Calculated properties

formula; symmetry; theory; remark; CBM effective mass [m_0]
ScBaSe₂F; #123; DFT-r2SCAN; -; 0.35
PbSr3S4; P4/mmm; DFT (LDA); -; 0.20
InCd₂LiTe₄; #121; optB88-vdW; -; 0.10
Mg₅HgS₃Se₃; #156; DFT-PBEsol; -; 0.19
BiCsF₄; #123; DFT-r2SCAN; -; 0.51
ordered Sr₀.₅Ca₀.₅O; #141; TASK; -; 0.56
Ti₂Si₃C₅; #156; DFT-r2SCAN; doubtful; 1.49
Rb2PdH2; I4/mmm; DFT-r2SCAN; -; 0.36